{"formula": "ordered Ge0.25Si0.75", "sg": "#10", "xc": "r2SCAN", "lattice parameter a [Å]": 6.398, "length of lattice vector b [Å]": 3.870, "length of lattice vector c [Å]": 6.697, "density ρ [g cm⁻³]": 3.143, "average nearest-neighbor distance [Å]": 2.361, "conventional unit cell angle β [deg]": 90.01}
{"formula": "Sc2S2Te", "sg": "#71", "xc": "PBEsol", "directionally averaged hole effective mass (harmonic mean) [m_e]": 0.249, "Hill-averaged shear modulus GH [GPa]": 32.22, "modulus of elasticity (Hill average) [GPa]": 80.45, "polycrystalline Poisson's ratio ν (Hill average)": 0.249, "longitudinal wave speed cL in a polycrystal [km/s]": 4.985}
{"formula": "MgPtCuGa", "sg": "F-43m", "xc": "PBEsol+SOC", "wavenumber of the lowest-lying optical phonon at the Brillouin zone centre (negative if imaginary) [1/cm]": 95.28}
{"formula": "InGaAl4P2As4", "sg": "#8", "case": "(100) in-plane biaxial strain of +1%", "xc": "r2SCAN", "lattice parameter a [Å]": 6.929, "length of lattice vector b [Å]": 12.15, "length of lattice vector c [Å]": 7.020, "density ρ [g cm⁻³]": 3.902, "average nearest-neighbor distance [Å]": 2.423, "min. In–1NN distance [Å]": 2.550}
{"formula": "ZrRuNiZn", "sg": "#216", "xc": "PBEsol", "volume per atom [Å3/atom]": 14}
{"formula": "LaCr2Si2C", "sg": "#123", "case": "under uniaxial strain of +0.5% in the [001] direction", "xc": "HSE06", "remark": "without LO-TO splitting", "highest phonon wavenumber at q = 0 (without LO–TO splitting) [1/cm]": 503}
{"formula": "Ru3RhSn8", "sg": "#89", "case": "(100) in-plane biaxial strain of -1%", "xc": "MACE-MPA-0 (machine-learned potential)", "remark": "without LO-TO splitting", "highest phonon wavenumber at q = 0 (without LO–TO splitting) [1/cm]": 180}
{"formula": "Al4SiC4", "sg": "P63mc", "xc": "r2SCAN", "lattice parameter a [Å]": 3.276, "length of lattice vector c [Å]": 21.69, "density ρ [g cm⁻³]": 3.033, "average nearest-neighbor distance [Å]": 1.937, "min. Al–1NN distance [Å]": 1.909, "experiment": "a = 3.28, c = 21.7 Å (hexagonal, X-ray diffraction), density 3.03 g/cm³ (hexagonal)"}
{"formula": "Mg3ZnO2S2", "sg": "#25", "xc": "SevenNet-0 (machine-learned potential)", "remark": "doubtful: the cell and its end members may not have kept one structure", "enthalpy of mixing ΔH_mix from the Pmmn end members Mg2OS and Zn2OS [meV atom⁻¹]": -35.43}
{"formula": "HfMn2Cu2Zn", "sg": "Imm2", "xc": "r2SCAN", "remark": "doubtful: the cell and its end members may not have kept one structure", "enthalpy of mixing ΔH_mix from the F-43m end members HfCu4Zn and HfMn4Zn [meV atom⁻¹]": 123.1}
{"formula": "Sc6O", "sg": "P-31m", "xc": "HSE06", "volume per atom [Å3/atom]": 21}
{"formula": "R-niobium pentoxide", "case": "under uniaxial strain of -1% in the [001] direction", "xc": "PBEsol", "total (electronic + ionic) dielectric constant": 31, "experiment": "unstrained Nb2O5 (amorphous): static permittivity 40"}
{"formula": "NiGe", "sg": "Pmmn", "xc": "HSE06", "remark": "without LO-TO splitting", "highest phonon wavenumber at q = 0 (without LO–TO splitting) [1/cm]": 282}
{"formula": "KTlH2F4", "sg": "#97", "xc": "vdW-DF2", "wavenumber of the lowest-lying optical phonon at the Brillouin zone centre (negative if imaginary) [1/cm]": 73.19}
{"formula": "Sr2ZnAlIn2", "sg": "#1", "xc": "HSE06", "calculated E_gap [eV]": 0.0}
{"formula": "Al", "sg": "Fm-3m", "xc": "HSE06", "density of states N(E) averaged over approximately EF ± 0.2 eV [states/eV per atom]": 0.349, "mean Fermi speed [10⁵ m/s]": 15.95}